Simulation summary

formula & method & interface energy per unit area [J m⁻²] \\
\hline
ScPd contact on Ga$_{2}$AsP (110) & r2SCAN & 0.09 \\
niobium carbide contact on F-terminated diamond (110) & r2SCAN & -2.67 \\
nickel germanide contact on diamond (111) & r2SCAN & 3.68 \\
nickel disilicide contact on silicon (111), with segregated Zr & r2SCAN & 0.37 \\
TaNi$_{2}$Ga contact on 4H-SiC (0001) & r2SCAN & 1.60 \\
magnesium diboride contact on 4H-SiC (0001) & r2SCAN & 1.04 \\
NbIr$_{3}$ contact on boron arsenide (110) & r2SCAN & 1.66 \\
pentatitanium trisilicide contact on AlGaAs$_{2}$ (110) & r2SCAN & 0.86 \\
Pt$_{3}$Zn contact on germanium (001) & r2SCAN & -0.30 \\
lutetium monosilicide contact on c-BN (001) & r2SCAN & 3.10 \\
YIr$_{2}$ contact on cadmium telluride (110) & r2SCAN & 0.25 \\
Mo$_{3}$Ga contact on indium phosphide (110) & r2SCAN & 1.28 \\